Computed values

| compound | case | theory | remark | result |
|---|---|---|---|---|
| native cobalt oxide, modelled as wurtzite CoO(0001) with 5.7 bridging OH/nm² | reaction MoCl5 → MoCl4* + Cl* at a full inhibitor layer of butylphosphonic acid (bound by BuPO3H2 → PC4H10O3* + H*; 2.8 per nm²), A = 1.40 nm² per cell | HSE06-D3(BJ)//r2SCAN+rVV10 | not checked against measurements; a product has no bond to the surface, and might desorb; other bonds change too | reaction energy (from the separated reactants to the adsorbed products) -2.46 eV |
| clean (110) surface of copper | reaction Ru(tmm)(CO)3 → C7H5O3Ru* + H* (by C-H scission; Ru(tmm)(CO)3 = tricarbonyl(trimethylenemethane)ruthenium), A = 1.08 nm² per cell | optB88-vdW//r2SCAN+rVV10 | not checked against measurements | reaction energy (from the separated reactants to the adsorbed products) -1.30 eV |
| (2×2) oxygen-covered Ru(0001) surface (¼ ML in threefold hcp sites) | reaction MoO2Cl2 → MoO2Cl* + Cl* at a full inhibitor layer of (dimethylamino)trimethylsilane (bound by SiMe3(NMe2) → SiC3H9* + C2H6N*; 1.1 per nm²), less one molecule per cell,, A = 1.76 nm² per cell | optB88-vdW//r2SCAN+rVV10 | not checked against measurements | reaction energy (from the separated reactants to the adsorbed products) -2.91 eV |
| amorphous MoO$_{3}$ surface bearing 4.1 OH groups per square nanometer, a model of the native oxide on Mo metal | reaction C6H11* + H2O → C6H12O + H* at a full inhibitor layer of 3-hexyne (bound by hexyne + H* → C6H11*; 2.7 per nm²), A = 1.46 nm² per cell | optB88-vdW//r2SCAN+rVV10 | r2SCAN+rVV10 missed its lab check on layers' densities and losses; one patch of a glass that a learned potential made | reaction energy (from the separated reactants to the separated products) 0.80 eV |
| amorphous TiO$_{2}$ with 4.1 OH per nm² after the reaction O-H* + Mo(PhEt)2 → O-Mo(PhEt)(PhEt·H)* | reaction Mo(PhEt)(PhEt·H)* + H2 → Mo(PhEt·H)(H2)* + PhEt (with the co-reactant's H-H bond parted), A = 1.46 nm² per cell | optB88-vdW//r2SCAN+rVV10 | not checked against measurements; one patch of a glass that a learned potential made; the precursor's own reaction is doubtful | reaction energy (from the separated reactants to the separated products) 1.02 eV |
| Si(100)(2×1) saturated with one NH$_{2}$/H pair per dimer (all NH$_{2}$ on one side of the row) | reaction N-H* + HfCl4 → N-HfCl3* + HCl, A = 1.18 nm² per cell | ωB97M-V//r2SCAN+rVV10 | not checked against measurements | reaction energy (from the separated reactants to the separated products) 0.37 eV |
| amorphous SiO2 with 4.1 OH per nm² | reaction [C2H3O2]* + RuCpEt(CO)2 → [C2H3O2]Ru(C5H5)Et(CO)* + CO (RuCpEt(CO)2 = dicarbonyl(cyclopentadienyl)(ethyl)ruthenium) at a full inhibitor layer of acetic acid (bound by AcOH + OH* → C2H3O2* + H2O; 3.4 per nm²), 1.45 nm² cell | r2SCAN+rVV10 | not checked against measurements; one patch of a glass that a learned potential made; the slab has a lower form | reaction energy (from the separated reactants to the adsorbed products) 1.07 eV; reaction energy (from the separated reactants to the separated products) 1.28 eV |
| amorphous WO$_{3}$ with an OH density of 4.1 nm⁻², as a model of native W oxide | reaction O-[C6H11]* + HfCl4 → O-HfCl3* + [C6H11]Cl at a full inhibitor layer of 3-hexyne (bound by hexyne + H* → C6H11*; 2.7 per nm²), less one molecule per cell,, A = 1.46 nm² per cell | rev-vdW-DF2//r2SCAN+rVV10 | not checked against measurements; one patch of a glass that a learned potential made; other bonds change too | reaction energy (from the separated reactants to the adsorbed products) -0.71 eV; reaction energy (from the separated reactants to the separated products) -0.20 eV |
| W(110), with half a layer of O in threefold hollows (2×1) | reaction Ru(EtCp)2 → Ru(EtCp)* + EtCp* (Ru(EtCp)2 = bis(ethylcyclopentadienyl)ruthenium), 1.13 nm² cell | RPBE//r2SCAN+rVV10 | not checked against measurements | reaction energy (from the separated reactants to the adsorbed products, with the surface annealed) 1.29 eV |
| a-Al$_{2}$O$_{3}$ with a surface OH coverage of 7.2 per nm² | reaction O-H* + MoCl5 → O-MoCl4* + HCl at a full inhibitor layer of 1,2-ethanedithiol (bound by ethanedithiol + OH* → C2H5S2* + H2O; 2.7 per nm²), A = 1.11 nm² per cell | HSE06-D3(BJ)//r2SCAN+rVV10 | not checked against measurements; one patch of a glass that a learned potential made; the slab has a lower form | reaction energy (from the separated reactants to the adsorbed products) 0.04 eV |
| clean (110) surface of molybdenum | reaction CoCp(CO)2 → C7H4CoO2* + H* (by C-H scission; CoCp(CO)2 = dicarbonyl(cyclopentadienyl)cobalt), A = 1.12 nm² per cell | r2SCAN+rVV10 | not checked against measurements | reaction energy (from the separated reactants to the adsorbed products) -4.91 eV |
| a-HfO$_{2}$ with a surface OH coverage of 6.7 per nm² | reaction O-H* + Hf(NMe2)4 → O-Hf(NMe2)3* + HNMe2 (Hf(NMe2)4 = tetrakis(dimethylamido)hafnium) at a full inhibitor layer of phenylphosphonic acid (bound by PhPO3H2 + OH* → PC6H5O3* + H* + H2O; 3.3 per nm²), A = 1.19 nm² per cell | HSE06-D3(BJ)//r2SCAN+rVV10 | not checked against measurements; a surface atom is drawn up, over an unknown barrier; one patch of a glass that a learned potential made | reaction energy (from the separated reactants to the adsorbed products) 0.91 eV; reaction energy (from the separated reactants to the separated products) 0.29 eV |
| a-InGaZnO$_{4}$ with a surface OH coverage of 6.9 per nm² | reaction RuCp2 → Ru(C5H5)* + C5H5* (RuCp2 = bis(cyclopentadienyl)ruthenium), A = 1.16 nm² per cell | HSE06-D3(BJ)//r2SCAN+rVV10 | not checked against measurements; one patch of a glass that a learned potential made; other bonds change too; the slab has a lower form | reaction energy (from the separated reactants to the adsorbed products) 1.16 eV |
| OH/4H-SiC(0001) (one OH on every first-layer Si) | reaction Ru(dmbd)(CO)3 → Ru(dmbd)(CO)2* + CO (Ru(dmbd)(CO)3 = tricarbonyl(2,3-dimethylbutadiene)ruthenium), A = 0.98 nm² per cell | r2SCAN+rVV10 | not checked against measurements; on the hexagonally stacked one of this polytype's two terraces | reaction energy (from the separated reactants to the separated products) 1.05 eV |
| clean TiN(100) | reaction [C2H6N]* + WCl5 → Cl* + [C2H6N]WCl4* at a full inhibitor layer of bis(dimethylamino)dimethylsilane (bound by SiMe2(NMe2)2 → SiC4H12N* + C2H6N*; 1.1 per nm²), A = 1.78 nm² per cell | rev-vdW-DF2//r2SCAN+rVV10 | not checked against measurements; other bonds change too | reaction energy (from the separated reactants to the separated products) -1.37 eV |
| CoSi$_{2}$(111) terminating in a Si-Co-Si sandwich layer, without adsorbates | reaction C4H9S* → C4H9* + S* at a full inhibitor layer of butanethiol (bound by BuSH → C4H9S* + H*; 3.6 per nm²), A = 1.10 nm² per cell | r2SCAN+rVV10 | this method missed its lab check on layers' densities and losses; the products may lie far above their lowest places | reaction energy (to the adsorbed products) -0.69 eV |
| (0001) facet of wurtzite-type ZnO bearing 5.6 bridging hydroxyl (OH) groups per square nanometer | reaction O-H* + HfCl4 → O-HfCl3* + HCl at a full inhibitor layer of (dimethylamino)trimethylsilane (bound by SiMe3(NMe2) + H* → SiC3H9* + C2H7N; 2.8 per nm²), less one molecule per cell,, A = 1.44 nm² per cell | rev-vdW-DF2//r2SCAN+rVV10 | not checked against measurements; the polar slab has an unscreened field | reaction energy (from the separated reactants to the separated products) -1.85 eV |
| bare Co(0001) | reaction Ru(acac)2(CO)2 → Ru(acac)(CO)2* + acac* (Ru(acac)2(CO)2 = bis(acetylacetonato)dicarbonylruthenium), 1.47 nm² cell | rev-vdW-DF2//r2SCAN+rVV10 | not checked against measurements | reaction energy (from the separated reactants to the adsorbed products, with the surface annealed) -2.49 eV |
| disordered RuO2 layer on Ru(0001), with 3.8 OH per nm² (a model of ruthenium's native oxide) | reaction C4H9S* + H2 → BuSH + H* at a full inhibitor layer of butanethiol (bound by BuSH + OH* → C4H9S* + H2O; 3.8 per nm²), 1.57 nm² cell | RPBE//r2SCAN+rVV10 | r2SCAN+rVV10 missed its lab check on layers' densities and losses; its electronic state is in doubt; one patch of a glass that a learned potential made; other bonds change too | reaction energy (from the separated reactants to the separated products) -0.03 eV |
| clean NiAl(110) | reaction [C4H9S]* + MoO2Cl2 → Cl* + [C4H9S]MoO2Cl at a full inhibitor layer of butanethiol (bound by BuSH → C4H9S* + ½ H2; 6.5 per nm²), less one molecule per cell,, A = 0.92 nm² per cell | rev-vdW-DF2//r2SCAN+rVV10 | not checked against measurements; the reference layer relaxed to a lower form | reaction energy (from the separated reactants to the separated products) 0.07 eV |
| bare TaN(100), cubic phase, distorted | reaction Hf(NMe2)4 → C8H23HfN4* + H* (by C-H scission, on the surface's metal atoms; Hf(NMe2)4 = tetrakis(dimethylamido)hafnium) at a full inhibitor layer of 3-hexyne (bound by hexyne → C6H9* + ½ H2; 3.2 per nm²), A = 1.54 nm² per cell | rev-vdW-DF2//r2SCAN+rVV10 | not checked against measurements; a product has no bond to the surface, and might desorb; its electronic state is in doubt; the ideal slab's distortion is peculiar to this cell | reaction energy (from the separated reactants to the adsorbed products) 0.42 eV |
| amorphous Si$_{3}$N$_{4}$ with surface densities of 4.3 NH$_{2}$ and 4.3 NH per nm² | reaction C2H2N3* + H2O → triazole + OH* at a full inhibitor layer of 1,2,4-triazole (bound by triazole + NH2* → C2H2N3* + NH3; 3.4 per nm²), A = 1.16 nm² per cell | optB88-vdW//r2SCAN+rVV10 | r2SCAN+rVV10 missed its lab check on layers' densities and losses; its edge-sharing tetrahedra may be unusually reactive; one patch of a glass that a learned potential made; the slab has a lower form | reaction energy (from the separated reactants to the adsorbed products) -1.30 eV; reaction energy (from the separated reactants to the separated products) -0.19 eV; desorption energy of the gaseous product 1.11 eV |
| clean TiC(100) | reaction Hf(NMe2)4 → C8H23HfN4* + H* (by C-H scission; Hf(NMe2)4 = tetrakis(dimethylamido)hafnium) at a full inhibitor layer of butanethiol (bound by BuSH → C4H9S* + H*; 2.5 per nm²), A = 1.21 nm² per cell | rev-vdW-DF2//r2SCAN+rVV10 | not checked against measurements | reaction energy (from the separated reactants to the adsorbed products) 0.19 eV |
| clean (110) surface of tantalum | reaction Ru(EtCp)2 → Ru(EtCp)* + EtCp* (Ru(EtCp)2 = bis(ethylcyclopentadienyl)ruthenium), A = 1.23 nm² per cell | optB88-vdW//r2SCAN+rVV10 | not checked against measurements | reaction energy (from the separated reactants to the adsorbed products) -4.67 eV |
| hydroxylated hexagonal La2O3(0001), with 10.0 OH per nm² | reaction MoO2Cl2 → MoO2Cl* + Cl* at a full inhibitor layer of butanethiol (bound by BuSH + OH* → C4H9S* + H2O; 5.8 per nm²), less one molecule per cell,, 1.20 nm² cell | HSE06-D3(BJ)//r2SCAN+rVV10 | not checked against measurements; in the adsorbed product the ligand only bridges to the surface; the slab has a lower form; the surface has many forms, and lower ones may exist | reaction energy (from the separated reactants to the adsorbed products) -1.06 eV |
| amorphous Ta$_{2}$O$_{5}$ with 4.7 OH/nm² after Ru(chd)(CO)$_{3}$ → Ru(chd)(CO)$_{2}$* + CO | reaction Ru(chd)(CO)2* + H2 → Ru(chd)(CO)2(H2) (which leaves the surface), A = 1.27 nm² per cell | r2SCAN+rVV10 | not checked against measurements; one patch of a glass that a learned potential made; the precursor's own reaction is doubtful; the slab has a lower form | reaction energy (from the separated reactants to the adsorbed products) -0.18 eV; reaction energy (from the separated reactants to the separated products) 0.80 eV; desorption energy of the gaseous product 0.98 eV |
| H-covered Si$_{0.5}$Ge$_{0.5}$(100)-(2×1) in which both atoms of every dimer carry one H each | reaction Si-H* + PH2(tBu) → Si-PH(tBu)* + H2 (PH2(tBu) = (tert-butyl)phosphine), A = 1.22 nm² per cell | r2SCAN+rVV10 | not checked against measurements; one random arrangement of the alloy | reaction energy (from the separated reactants to the separated products) -0.37 eV |
| hydroxylated monoclinic ZrO2(-111), with 4.5 bridging OH per nm², carrying the product of Mo(PhEt)2 → Mo(PhEt)* + PhEt | reaction Mo(PhEt)* + H2 → Mo(H2)* + PhEt (with the co-reactant's H-H bond parted), A = 1.33 nm² per cell | optB88-vdW//r2SCAN+rVV10 | not checked against measurements; the precursor's own reaction is doubtful | reaction energy (from the separated reactants to the separated products) 1.85 eV; reaction energy (from the separated reactants to the separated products, with the surface annealed) 1.75 eV |